Calculated properties

We ran SevenNet-0 (machine-learned potential) on Cu<sub>2</sub>AlBS<sub>4</sub> (space group P1, no. 1) and found that its speed of sound (shear waves, polycrystal) is 2.951 km/s and its Debye temperature from elastic constants is 388.3 K.
When Al2SSeTe (space group Cm) is calculated with r²SCAN, the speed of sound (shear waves, polycrystal) is 2.331 km/s and the Debye temperature from elastic constants is 257.0 K.